DFT results

harmonic transition-state theory on RPBE//rev-vdW-DF2 gives CH₃CH₂I(a) → CH₂CH₂I(a) + H(a) on the Ru(0001) surface with a preadsorbed chlorine density of 5.9 atoms/nm² (surface cell area 1.02 nm²) (remark: the barrier may be too high, as the path starts above the reactants' lowest state; any barrier to entering the layer is left out) a log10 of the reaction probability per collision from the gas (300 °C, if the layer doesn't block it) of -17.3.